Calculated properties

HSE06 run on YTi2N3 [I4/mmm], at 3 GPa finished: N(E) within ~0.2 eV of E_F = 0.279 states/eV per atom
PBEsol run on NbCo4Al [F-43m], +1.5% uniaxial strain along [001], other dimensions held finished: N(E) within ~0.2 eV of E_F = 1.253 states/eV per atom, strain energy E_s = 2.836 meV/atom, longitudinal stress in uniaxial tension (+) or compression (−) = 4.966 GPa
WC run on CuHf2Sb3 [P-4m2] finished: N(E) within ~0.2 eV of E_F = 0.552 states/eV per atom
HSE06 run on ZrGeSb [P4/nmm], +2% uniaxial strain along [001] finished: N(E) within ~0.2 eV of E_F = 0.287 states/eV per atom, strain energy E_s = 4.907 meV/atom, longitudinal stress in uniaxial tension (+) or compression (−) = 3.860 GPa